First-principles data

zinc-blende BeS in F-43m, +0.75% biaxial strain in the (111) plane
functional: HSE06 hybrid DFT
computed smallest direct gap: 6.749 eV
hole mass (harmonic mean over directions): 0.465 m_e
energy relative to the unstrained cell: 1.139 meV/atom
mean in-plane stress, positive in tension: 1.754 GPa

trigonal Cr2N4NbW in P3m1, no. 156
functional: PET-OMat-S (machine-learned potential)
volume: 11.6 Å³ per atom

bcc Ar in Im-3m
functional: PBEsol+D3(BJ)
remark: doubtful
hole mass (harmonic mean over directions): 2.779 m_e

ScPb$_2$PO$_6$ in P4/mmm, No. 123
functional: r2SCAN meta-GGA
computed band gap: 1.25 eV

MnCo2Ge in Fm-3m, -3% biaxial strain in the (001) plane
functional: PBEsol+DMFT
largest lasting moment of a d shell in the paramagnet: 3.274 μB
largest instantaneous moment of a d shell: 3.479 μB

lutetium tantalate (LuTaO$_4$) in Cmc2$_1$, No. 36
functional: r2SCAN meta-GGA
hole mass (harmonic mean over directions): 1.836 m_e

WRh$_2$ in I4/mmm, No. 139
functional: DFT (PBEsol)
remark: without LO-TO splitting
highest zone-center phonon: 231 cm⁻¹

ordered RbSr$_{0.5}$Ca$_{0.5}$As$_{0.5}$P$_{0.5}$ in Pm, No. 6, ε_[100] = -1.5%, uniaxial
functional: DFT (PBEsol)
electron effective mass: 0.24 electron masses

TiTa$_2$Mo in F$\bar{4}$3m, No. 216
functional: RPA@r2SCAN
energy relative to the Immm structure: 56.64 meV/atom

Sn2PtS3Se3 in P3m1
functional: rev-vdW-DF2
volume: 22.9 Å³ per atom

niobium monosulfide (NbS) in P$\bar{6}$m2, No. 187, ε_[1$\bar{1}$00] = -0.75%, uniaxial
functional: PBEsol+DMFT
largest lasting moment of a d shell in the paramagnet: 0.116 μB
largest instantaneous moment of a d shell: 1.718 μB
mass enhancement of the quasiparticles: 1.116

Sc$_4$PtNi$_2$Sn in R$\bar{3}$m, No. 166
functional: HSEsol
density of states within about 0.2 eV of the Fermi level: 0.493 states/eV per atom

PdPbS in Pca2$_1$, No. 29
functional: r2SCAN meta-GGA
elastic Debye temperature: 235.6 K

AsOF in P2$_1$, No. 4, +0.5% equibiaxial strain in (010)
functional: HSE12
computed smallest direct gap: 6.061 eV

CrCo in Pnma, No. 62, under 10 GPa
functional: r2SCAN meta-GGA
volume: 10.2 Å³ per atom

KCdPS4 in I-4
functional: TASK
computed band gap: 4.00 eV

MoP2 in Pa-3
functional: DFT (PBEsol)
density of states within about 0.4 eV of the Fermi level: 0.924 states/eV per atom
spin polarisation near the Fermi level: 27.07 %
largest spin moment on one atom: 1.304 μB
energy relative to the Cmc21 structure: 856.8 meV/atom

MnFeHfSi$_2$ in I$\bar{4}$m2, No. 119
functional: DFT-LDA
bulk modulus: 205 GPa

HfPt$_2$S$_3$Se$_3$ in P3m1, No. 156
functional: rVV10
computed smallest direct gap: 0.791 eV

La3Ni4Ga2 in C2/m, +1.6% biaxial strain in the (100) plane
functional: r2SCAN meta-GGA
longest distance from Ni to its first shell of neighbours: 3.252 Å
strain normal to the (100) plane: -2.111 %

AlB2-type chromium diboride
functional: DFT (PBEsol)
formation energy: -0.38 eV per atom
measured: formation enthalpy -30 kcal/mol (hexagonal)

CdAsI in P2$_1$/m, No. 11, in the CdSbI lattice
functional: rMGGAC
density of states within about 0.2 eV of the Fermi level: 0.118 states/eV per atom

TiAsO$_4$F in C2/m, No. 12
functional: SevenNet-0 (machine-learned potential)
formation energy: -2.19 eV per atom

CuInSi2O6 in R3
functional: HSE06 hybrid DFT
computed band gap: 2.21 eV

cotunnite (lead(II) chloride) in Pnma, No. 62, applied [010]–[100] shear of +2.25%
functional: mTASK
computed band gap: 5.82 eV
measured: unstrained PbCl2 (orthorhombic, Pnma): band gap 4.86 eV (5 K, from n=1 and n=2 excitons, assumed hydrogenic, exciton series)

KScSiSe$_2$S$_2$ in P2$_1$, No. 4, in the KYSiSe$_2$S$_2$ lattice
functional: HSE06 hybrid DFT
remark: doubtful
electron effective mass: 2.61 electron masses

Ni3Mn3Ga2 in Pmmm
functional: DFT (PBEsol)
remark: not the ground state
density of states within about 0.2 eV of the Fermi level: 0.854 states/eV per atom
spin polarisation near the Fermi level: -6.08 %
shear modulus (Hill average): 65.42 GPa
Young's modulus (Hill average): 172.4 GPa
largest spin moment on one atom: 3.048 μB
Poisson's ratio (Hill average): 0.318

NbMoAl$_6$ in Cmmm, No. 65
functional: HSE06 hybrid DFT
density of states within about 0.4 eV of the Fermi level: 0.268 states/eV per atom

NbRh2 in Fd-3m, on the lattice of NbCo2
functional: rSCAN
density of states within about 0.2 eV of the Fermi level: 1.090 states/eV per atom

YCuSnS3 in P21/m
functional: PET-OMAD-S (machine-learned potential)
lowest optical phonon at the zone centre (negative if imaginary): 40.25 cm⁻¹

PbCd$_2$STe$_2$ in Imm2, No. 44, +1.5% equibiaxial strain in (001)
functional: mTASK
computed band gap: 2.31 eV

W2Sn3SSe9 in P3m1
functional: HSEsol
computed band gap: 0.00 eV